DFT results

Compound & Space group & Functional & Minimum titanium–selenium bond distance d_min [Å] \\
\hline
Ti13Se24 & P-1 & DFT-r2SCAN & 2.49 \\